With r2SCAN meta-GGA, we obtain for a substrate-free layer, 0.55 nm thick, parallel to the (001) plane of HfSi$_{2}$ (Cmcm) (3 atomic layers thick, [100] transport at 300 K, states projected onto atom-centered spheres) a share of the ballistic conductance (layer 1 from the top, Hf/Si) of 39.4 % and a share of the ballistic conductance (layer 2 from the top, Hf/Si) of 21.3 %. With r2SCAN+rVV10, we obtain for the band of the O-H stretch of weakly hydrogen-bonded OH bonded to Si (the lower in wavenumber of 2 such; one mode per cell) at the reacting site after the step O-H* + MoCl5 → O-MoCl4* + HCl on α-cristobalite SiO$_{2}$(101) surface with 4.9 single silanol groups per nm² (1.6 nm² surface cell) (remark: the product may have lower forms) a mean length of the stretching bonds of 0.968 Å, a Cartesian force constant between the bond's two atoms (along the bond) of 46.1 eV/Å² and a hydrogen-bond length from H to Cl of 2.34 Å. Calculations on Si on Hf's site next to W on Hf's site in monoclinic HfO2 (P21/c) (charge 0, spin 1, about C1 symmetry, nucleus: O with 1 Si at 1.70 Å, 1 W at 2.36 Å and 2 Hf at 2.42 to 2.77 Å, 2.36 Å from the atom with the most spin) with HSE06 hybrid DFT yield a net p spin on the atom (in its PAW sphere) of 0.008 electrons. With r2SCAN with half a core hole, we obtain for an O atom (neighbours Zn at 1.97 Å (which has 4 O), Zn at 1.98 Å (4 O), In at 2.06 Å (4 O), In at 2.35 Å (6 O)) in a-In-Zn-O (cation ratio In:Zn = 2:1) (defect-free, melt-quenched sample 5, broadened by 1 eV, energy scale aligned to the experimental peak of ZnO) (remark: such values missed their lab check; a learned potential made the glass) an onset of the O K-edge absorption (where the cross-section reaches 0.25 Mb) of 531.11 eV, a centroid of the O K-edge absorption (over 528 to 548 eV) of 538.77 eV, a peak energy of the O K-edge absorption (1st of 3 peaks) of 535.7 eV, a peak energy of the O K-edge absorption (2nd of 3 peaks) of 539.0 eV and a peak energy of the O K-edge absorption (3rd of 3 peaks) of 541.6 eV. Calculations on the gas-phase ligand exchange SiH2I2 + Si(CH3)3(N(CH3)2) → SiHI2N(CH3)2 + SiH(CH3)3 with CCSD(T)//ωB97X-D3(BJ) (remark: not checked against measurements) yield a reaction enthalpy at 298 K of -18.1 kJ/mol. With r2SCAN meta-GGA, we obtain for polar orthorhombic (Pca21) Hf0.5Zr0.5O2 with Sr on 3.12% of the cation sites and Ta on 6.25% of the cation sites (stress-free, one quasi-random Zr15Hf14Ta2SrO64 cell, single domain, axis 1 the long one and 3 along the polarization as counted from fluorite) (remark: not checked against measurements) an elastic constant C44 of 88 GPa, an elastic constant C55 of 84 GPa and an elastic constant C66 of 124 GPa. Calculations on a 3-atom Ir cluster on fluorinated α-Al2O3(0001), with 15.3 bridging F per nm² (unreacted with the surface) with DFT (PBEsol) (remark: the same calculation in r2SCAN+rVV10 missed its lab check) yield an energy of the heaped or upright form less the flat-lying form of -0.21 eV. With DD-PBE0 on HSE06 geometries, we obtain for the S$_\text{O}$ defect in monoclinic ZrO$_{2}$ (P2$_{1}$/c) (charge +1, spin 1/2, on the O site with 3 Zr at a mean 2.09 Å, about C1 symmetry, nucleus: O with 3 Zr at 2.08 to 2.16 Å, 2.6 Å from the atom with the most spin) (remark: this charge is never the stable one) an isotropic ¹⁷O hyperfine coupling a of -5.72 MHz, an axial ¹⁷O hyperfine coupling b (A∥ = a + 2b) of -4.46 MHz, a quadrupole coupling eQVzz/h of ¹⁷O of -1.25 MHz and a net spin on the atom (in its Voronoi cell) of 0.026 electrons. With LC-ωPBE-D3(BJ)/SMD//B3LYP-D4 with no outer waters, we obtain for the aqueous conversion of [Cr(C6H5O2)(H2O)4]²⁺ (octahedral, quartet, ligand bound by 1 phenolic O and 1 phenolic OH, protonated at coordinated phenolic O) to [Cr(C6H5O2)(H2O)5]²⁺ (octahedral, quartet, ligand bound by 1 phenolic O, protonated at phenolic O) (balanced by liquid water; ligand, in any protonation state: catecholate) (remark: not checked against measurements) a standard Gibbs energy change at 25 °C of 3.5 kJ/mol. With r2SCAN on r2SCAN+rVV10 geometries, we obtain for 2H-MoSe2 (P63/mmc) with Cl on 6.25% of the Se sites (2.0×10²¹ cm⁻³) (bulk layered crystal, periodic array of neutral dopants, at the undoped r2SCAN+rVV10 lattice, site symmetry 3m, no spin-orbit coupling) (remark: not checked against measurements; another form is close in energy, and other methods may prefer it; the sampled k-points may miss some valleys) a Fermi level above the conduction band edge (undoped host with as many electrons in jellium) of 0.240 eV. Calculations on a vacancy of O in ZrSiO4 (I41/amd) (net spin 0 μB at charge 0 and 1 μB at charge -1) with DD-r2SCAN (remark: from an extrapolated curve; such barriers missed their lab check, and real ones can be far lower) yield a classical capture barrier from the configuration-coordinate curves (electron capture at charge 0) of 0.03 eV. With LAK on r2SCAN geometries, we obtain for an O atom (neighbours Zn at 1.87 Å (which has 4 O), Zn at 1.88 Å (4 O), Zn at 1.93 Å (4 O); 2.84 Å from the defect) at an O vacancy with one H 3.9 Å away (charge -1; as H on metal; the missing O was bonded to 4 Zn; the metals nearest to the vacant site are Zn at 1.6 Å, Zn at 1.8 Å, Zn at 1.9 Å, Zn at 2.1 Å and Zn at 2.9 Å) in a-Ga-Zn-O (cation ratio Ga:Zn = 1:2) (remark: such values missed their lab check; a learned potential made the glass; it may ionize in a larger cell; metals trap two of the electrons, and in HSE06 such forms are almost never as stable as charge +1) a quadrupole coupling C_Q of ¹⁷O of 4.08 MHz and a field-gradient asymmetry η of 0.62. Calculations on a Zn atom (bonded to 4 O; 3.55 Å from the defect) at an O vacancy (charge 0; the missing O was bonded to 2 In, 1 Ga and 1 Zn; nearest metals Zn at 1.7 Å, Ga at 2.0 Å, In at 2.4 Å, In at 2.6 Å and Ga at 3.2 Å) in a-InGaZnO (In:Ga:Zn = 4:1:1) with r2SCAN meta-GGA (remark: such values missed their lab check; a learned potential made the glass) yield a quadrupole coupling C_Q of ⁶⁷Zn of -17.2 MHz and a field-gradient asymmetry η of 0.58. Calculations on a gain peak (mostly the umbrella of CH3 bonded to Si) in the infrared difference spectrum (after less before, reacting groups only, field normal to the surface, 20 cm-1 line width) of the step SiH3CH3(g) → SiH3* + CH3* (at the two atoms of one dimer (bare Si and bare Ge)) on otherwise H-covered Si(001)-2×1 (2.4 nm² cell) with r2SCAN+rVV10 (remark: the product may have lower forms) yield a harmonic wavenumber of 1251 cm-1. Calculations on an ordered monolayer of the carboxylic acid C7H5F9O2 (R-COOH → RCOO* + ½ H2, R = 1H,1H,2H,2H-perfluorohexyl) on Cu(100) (clean surface) (2.25 molecules per square nanometre, with 1 in the computational cell) with rev-vdW-DF2 (remark: this kind of calculation missed its lab check; such tilts were far too large) yield a tilt of the tails from the surface normal of 67 degrees. With HSE06 hybrid DFT, we obtain for Pt on Si's site in HfSiO4 (I41/amd) a zero phonon line (electron capture at charge 0) of 4.02 eV, a relaxation energy (electron capture at charge 0) of 1.67 eV, a mean phonon energy (electron capture at charge 0) of 68 meV, a lower bound on the Huang Rhys factor (electron capture at charge 0) of 24.5, a classical barrier to nonradiative capture (electron capture at charge 0) of 0.82 eV and an emission peak if radiative (electron capture at charge 0) of 2.35 eV.